According to r2SCAN+rVV10 shifted to the HSE06 gap, Ag8 S1 Se6 in #200 has a refractive index extrapolated to infinite wavelength of 3.20, an electronic part of the relative permittivity (ε_el) of 10.2, a refractive index at 589 nm of 2.42, an E_onset (direct absorption, α = 1/μm) of 0.80 eV, a calculated E_onset − E_g of 0.00 eV and an E_onset (direct absorption, α = 10/μm) of 1.21 eV.